PBEsol on HSE06 geometries predicts that sodium substituting for aluminum in AlN (charge +1, spin 3/2, about C3v symmetry, nucleus: N with 3 Al at 1.88 to 1.91 Å and 1 Na at 2.19 Å, with the most spin, mean of 3 alike) has a ¹⁴N isotropic hyperfine coupling constant of 4.16 MHz, a ¹⁴N anisotropic hyperfine constant b (A∥ = a + 2b) of 8.94 MHz, an e²Qq/h (¹⁴N) of 3.82 MHz and an integrated spin magnetization in the atom's Voronoi volume of 0.580 electrons.

r2SCAN on HSE06 geometries gives Mg on Ga's site next to Mn on Ga's site in wurtzite GaN (P63mc) (charge +1, spin 1, about Cs symmetry, nucleus: N with 1 Mn at 1.76 Å, 2 Ga at 2.02 Å and 1 Mg at 2.14 Å, 1.76 Å from the atom with the most spin) (remark: in a test radical the isotropic part was over 25% off the all-electron value) a ¹⁴N isotropic hyperfine coupling constant of -0.99 MHz and a ¹⁴N anisotropic hyperfine constant b (A∥ = a + 2b) of -1.88 MHz.

DD-PBE0 on HSE06 geometries gives a boron-on-nitrogen antisite in cubic BN (charge 0, spin 1, about Cs symmetry, nucleus: N with 4 B at 1.54 to 1.58 Å, 2.57 Å from the atom with the most spin, mean of 2 alike) (remark: the ground state is unsure) a ¹⁴N isotropic hyperfine coupling constant of 4.25 MHz, a ¹⁴N anisotropic hyperfine constant b (A∥ = a + 2b) of 1.51 MHz, an e²Qq/h (¹⁴N) of -0.26 MHz and an integrated spin magnetization in the atom's Voronoi volume of 0.049 electrons.

HSE06 predicts that palladium substituting for silicon in β-Si₃N₄ (charge -2, spin 1, about Cs symmetry, nucleus: N with 3 Si at 1.74 to 1.76 Å, 3.0 Å from the atom with the most spin) has a ¹⁴N isotropic hyperfine coupling constant of 2.46 MHz, a ¹⁴N anisotropic hyperfine constant b (A∥ = a + 2b) of 0.87 MHz, an e²Qq/h (¹⁴N) of -2.31 MHz, an asymmetry parameter η of 0.09, an integrated spin magnetization in the atom's Voronoi volume of 0.033 electrons and a s contribution to the site's PAW-sphere spin magnetisation of 0.002 electrons.